DFT results

| Formula | Case | Functional | Remark | Result |
|---|---|---|---|---|
| θ-CuAl₂(001) slab with one Pt atom substituted at the Cu site 3.5 Å below its Al-terminated surface | - | rev-vdW-DF2 | - | perpendicular height of platinum measured from the outermost atoms of the clean surface -3.39 Å; off-centre displacement of the platinum atom 0.08 Å; distance between Pt and the closest Cu atom 2.55 Å; distance between Pt and the closest Al atom 2.57 Å; q_Bader(Pt) -3.43 e; maximum relaxation distance of any host atom 0.24 Å |
| ethylenediamine-promoted Si–O bond hydrolysis of the SiO₂ cluster model Si(OSiH₃)₂(OH)-OSiH₃ in water | extra explicit waters: 3, etchant: 1 M, mechanism: associative | LC-ωPBE-D3(BJ)/SMD//B3LYP-D4 | this method missed its lab check; the change with temperature is unreliable | common logarithm of the transition-state theory (TST) rate per bond per second in 1 molar etchant at 80 °C 3.9 |